DFT results

According to hybrid DFT (HSE06), a C_{Sb} center in Al1 In2 Sb3 in I-4m2 (site 4f at 0 0.5 0.58) has an acceptor ionization energy (0/−1) of 0.02 eV and a (0/−1) defect level below the bottom of the conduction band of 0.91 eV.
At the hybrid DFT (HSE06) level, a V_{Y} center in Au1 S2 Y1 in R-3m (remark: further charges may be stable) shows a (+1/−1) defect level above the top of the valence band of 0.97 eV, a (+1/−1) defect level below the bottom of the conduction band of 1.78 eV, a (−1/−3) defect level above the top of the valence band of 1.15 eV and a (−1/−3) defect level below the bottom of the conduction band of 1.61 eV.
At the r2SCAN with HSE06 band edges level, a Si_{i} center in O6 Si2 Zr1 in C2/c shows an acceptor ionization energy (0/−1) of 5.41 eV, a (0/−1) defect level below the bottom of the conduction band of 1.38 eV, a (−1/−2) defect level above the top of the valence band of 5.73 eV and a (−1/−2) defect level below the bottom of the conduction band of 1.05 eV.
At the r2SCAN with HSE06 band edges level, a Mg_{Ga} center in Ca3 Ga2 N4 in C2/c (remark: further charges may be stable) shows an acceptor ionization energy (0/−1) of 0.33 eV and a (0/−1) defect level below the bottom of the conduction band of 2.85 eV.